Calculated properties

When an In atom (neighbours O at 2.05, 2.12, 2.18, 2.29, 2.31 and 2.54 Å; nearest metal In at 3.23 Å; 4.47 Å from the defect) at an O vacancy (charge +1; the missing O was bonded to 4 In; nearest metals In at 1.7 Å, In at 2.4 Å, In at 2.5 Å, In at 2.8 Å and Zn at 3.6 Å) in amorphous InZnO_x (In/Zn = 2/1) is calculated with HSE06 on r2SCAN geometries (remark: a learned potential made the glass; it may ionize in a larger cell; this form is never the stable one in HSE06), the site-projected s spin magnetisation (PAW sphere) is 0.002 electrons, the spin-up minus spin-down p occupancy of the atom's PAW sphere is 0.000 electrons and the d component of the site-projected spin magnetisation (PAW sphere) is 0.001 electrons. We ran HSE06 on r2SCAN+rVV10 geometries on a free-standing (010) slab of polar orthorhombic (Pca21) Hf0.5Zr0.5O2 with 6 cation layers ([001] polar axis, Hf and Zr on alternating atomic planes, HF adsorbed on both surfaces at 2 per 27 Å² each) (remark: not checked against measurements; sensitive to the arrangement of H) and found that its magnitude of the vacuum potential step across the slab is 0.00 eV and its ionization energy shift with respect to the bare film (referenced to the bulk band edge, average of both faces) is 0.31 eV. When a pair of neutral Cl and Te atoms in vacuum (lowest-energy state found, separate α and β spatial orbitals) is calculated with scalar-relativistic Hartree-Fock (remark: unlike r2SCAN's), the N↑ − N↓ at 0.45 Å separation is 3. When an O atom (bonded to 3 Ga; 2.69 Å from the defect) at an O vacancy holding one H (charge -1; as H on metal; the missing O was bonded to 1 In and 2 Ga; nearest metals Ga at 1.9 Å, Ga at 2.0 Å, In at 2.2 Å, In at 3.1 Å and Ga at 3.2 Å) in amorphous In-Ga oxide (In:Ga = 1:1) is calculated with r2SCAN (remark: such values missed their lab check; a learned potential made the glass; it may ionize in a larger cell; metals trap two of the electrons, and in HSE06 such forms are almost never as stable as charge +1), the ¹⁷O quadrupole coupling constant (C_Q) is 5.94 MHz and the electric field gradient asymmetry parameter is 0.27. We ran r2SCAN+rVV10//rev-vdW-DF2 on cleavage of chlorine from surface-bound SiCl3I, with SiCl2I and Cl both staying adsorbed, on CoSi2(111) terminated by silicon (remark: the same calculation in rev-vdW-DF2 missed its lab check) and found that its activation energy from the adsorbed reactant is 1.33 eV and its transition-state energy relative to the gas-phase reactant is 0.83 eV. When bis(cyclopentadienyl)cobalt adsorbed on a full inhibitor layer of (dimethylamino)trimethylsilane (bound by SiMe3(NMe2) → SiC5H14N* + ½ H2; 2.0 per nm²) on bare Co(0001) surface (cell footprint 1.47 nm²) is calculated with rev-vdW-DF2//r2SCAN+rVV10 (remark: not checked against measurements; its electronic state is in doubt), the molecular E_ads, negative for exothermic adsorption is -0.64 eV. We ran HSE06-D3(BJ)//r2SCAN+rVV10 on the reaction Zn* + 2 F* + HBr(g) → Zn vacancy + ZnFBr(g) + HF(g) at a top Zn atom (originally bonded to 5 F) on ZnF2(110) slab (simulation cell with a 1.65 nm² cross-section parallel to the surface) (remark: r2SCAN+rVV10 missed its lab check on which materials etch) and found that its overall ΔE per removed atom is 2.67 eV. We ran r2SCAN+rVV10//rev-vdW-DF2 on the decomposition of adsorbed Al(N(CH3)2)F to surface-bound Al(N(CH3)2) and an adsorbed fluorine atom on the Al/Ni-terminated (110) surface of NiAl (remark: the same calculation in rev-vdW-DF2 missed its lab check; the top lies below the separated reactants or products) and found that its activation energy from the adsorbed reactant is 1.19 eV. We ran RPBE//r2SCAN+rVV10 on AlN(10-10), with one F on each top Al and one H on each top N, after adsorbing 8.6 HF per nm² (simulation cell with a 0.93 nm² cross-section parallel to the surface) (remark: a rebuilt layer, which a real surface needn't reach) and found that its change in vacuum level on surface modification, aligned to the potential in the slab interior is -1.07 eV. We ran r2SCAN+rVV10 on the reaction Si-N + H2 → Si-H + H-N of one molecule with one Si-N bond in amorphous SiOCN network in which 11% of the atoms are hydrogen (simulation cell Si40O40N18C10H14) (at one 1.74 Å bond picked for a low transition state, with the attacked Si bonded to 1 O, 1 N and 2 C, and the leaving N to 1 H and 2 Si at angles of 113° and 121° to the bond, at the transition state) (remark: the glass is a bond-switching model; the highest of 2 saddles) and found that its Bader atomic charge Q of the attacked silicon centre is 2.93 e, its leaving N Bader charge is -1.81 e, its net atomic charge of the molecule's attacking H from Bader analysis is -0.55 e and its Bader effective charge of the H atom that undergoes transfer is 0.40 e. When CCHCHCO* → CCCHCO* + H* on Mo(110) is calculated with optB88-vdW//rev-vdW-DF2 (remark: not checked against measurements), the Δ_rE for separately adsorbed species is 0.13 eV. We ran r2SCAN on a Zn atom (neighbours O at 1.96, 2.01, 2.02, 2.15 and 2.23 Å; nearest metal Ga at 2.89 Å) in amorphous 2:2:1 indium-gallium-zinc oxide (defect-free quenched configuration #3) (remark: not checked against measurements; a learned potential made the glass) and found that its Zn 1s binding energy shift without final-state effects, relative to the Zn average in the defect-free film is -0.07 eV. When gaseous W(CO)(PH3) (name: carbonyl(phosphine)tungsten) is calculated with ωB97M-V//ωB97X-D3(BJ), the cation energy change on optimisation from the neutral molecule's geometry is -0.55 eV. When an O vacancy with added 2 H near the interface of amorphous HfO2 on amorphous In2O3 (2.4 Å into the amorphous In2O3 from interface 1) is calculated with HSE06 (remark: one site in one model; a lower structure may be missing; the passivant doesn't stay bonded at the defect; a nearby site is lower; a lower state of another sort isn't counted; not checked against measurements), the energy of reaction for passivation, atoms referenced to H2 molecules, Fermi energy at midgap of a-In2O3 (negative = exothermic) is -2.98 eV. We ran transition-state theory on rev-vdW-DF2//r2SCAN+rVV10 on the reaction O-[C3H9Si]* + Ru(EtCp)2 → O-Ru(EtCp)* + [C3H9Si]EtCp (Ru(EtCp)2 = bis(ethylcyclopentadienyl)ruthenium) at a full inhibitor layer of (dimethylamino)trimethylsilane (bound by SiMe3(NMe2) + H* → SiC3H9* + C2H7N; 3.9 per nm²) on amorphous Ta2O5 with 4.7 OH/nm² (supercell area 1.27 nm², p_gas = 10 Pa) (remark: not checked against measurements; crowded by its periodic images; from a constrained structure, not a true saddle; one patch of a glass that a learned potential made; the slab has a lower form; with estimated vibrations) and found that its Arrhenius activation energy E_a with the adsorbed state as initial state, T = 250 °C is 6.59 eV and its log10 k_fwd (k_fwd in s⁻¹, adsorbed reactant) at 250 °C is -51.4. We ran r2SCAN+rVV10//rev-vdW-DF2 on the reaction SiHCH3* → SiCH3* + H* on W(110) (remark: not checked against measurements) and found that its Δ_rE for separately adsorbed species is -0.51 eV.